InGaZnO4 in the amorphous phase, O atom (neighbours Ga at 1.85 Å (which has 4 O), Zn at 2.10 Å (4 O), Zn at 2.14 Å (5 O), In at 2.22 Å (4 O); 2.32 Å from the defect) at an O vacancy (charge 0; the missing O was bonded to 2 In, 1 Ga and 1 Zn; nearest metals In at 2.0 Å, In at 2.1 Å, Ga at 2.4 Å, Zn at 2.4 Å and In at 3.2 Å), smeared by 1 eV, energy axis anchored to the peak position measured for ZnO
functional: r2SCAN with half a core hole
remark: not checked against measurements; a learned potential made the glass
absolute height of the 1st of 3 peaks in the oxygen K-edge absorption spectrum: 1.75 Mb
cross section at the 2nd of 3 maxima in the O K-edge NEXAFS: 0.64 Mb
peak absorption cross section σ_peak at the oxygen K edge (3rd peak out of 3): 0.62 Mb